Simulation summary

[DFT (PBEsol)] TiMo4AlC2 [P-6m2], on the lattice of TiNb4AlC2: computed band gap = 0.00 eV
[HSE06 hybrid DFT] Cd₄HgSSe₄ [#160], (0001) in-plane biaxial strain of +1.6%, no out-of-plane cell relaxation: nearest-neighbor distance averaged over all atoms = 2.655 angstrom, shortest Cd–neighbor distance in the first coordination shell = 2.572 angstrom, d_max from Cd to its first coordination shell = 2.683 angstrom
[DFT (PBEsol)] Hf₂MoSiC₄ [#156], uniaxial strain ε = +1.5% along [1-100] (remark: doubtful: the cells may differ in a second way, such as a distortion that only some of them made, so their differences needn't come from the stated change): frequency of the lowest Γ-point optical mode (negative values denote imaginary frequencies) = 29.41 cm⁻¹
[rev-vdW-DF2] VPt₅ [#65], keeping the TiPt₅ lattice: DOS within ~0.2 eV of E_F = 1.191 states/eV per atom, spin polarisation near the Fermi level = 22.42 %, highest spin moment of any atom = 0.722 Bohr magnetons
[HSE06 hybrid DFT] Sr2CoZnO2Se2 [P3m1], -1.5% uniaxial strain along [11-20], other dimensions held (remark: not the ground state): highest spin moment of any atom = 2.460 Bohr magnetons, energy difference ΔE with respect to the unstrained lattice = 1.641 meV/atom, tension-positive uniaxial stress = -1.714 GPa
[HSE06+D3(BJ)] VPt₂S₆ [#12]: computed band gap = 0.00 eV
[rVV10] SnPtS₃Se [#8], uniaxial strain ε = +1% along [001]: computed direct gap E_g,dir = 0.972 eV
[r2SCAN meta-GGA] Co₂HfGa [#123], under biaxial strain of -1.5% in the (001) plane: V/N = 13.2 A^3/atom
[DFT (PBEsol)] ZrTa₂AlC₂ [#186]: bulk modulus B_0 = 198 GPa
[PET-OMAD-S (machine-learned potential)] Zr2TiOs3 [P-3m1]: formation energy per atom = -0.52 eV per atom
[rVV10] Se₄I₄BrCl₃ [#1] (remark: doubtful): m_e* = 0.38 m0
[DFT (PBEsol)] ZrScAg₈ [#83] (remark: without LO-TO splitting): highest optical phonon frequency at Γ = 220 cm⁻¹
[GW (G0W0 from HSE06)] CsLiMgTe₂ [#119]: computed band gap = 4.09 eV
[DFT (PBEsol)] cesium dichloroiodide (CsICl₂) [#194]: computed band gap = 2.38 eV
[DFT-LDA] TiPtSi [#216], under biaxial strain of +1% in the (110) plane: V/N = 16.5 A^3/atom
[rev-vdW-DF2] In₂GaNAs₂ [#156]: formation energy per atom = -0.05 eV per atom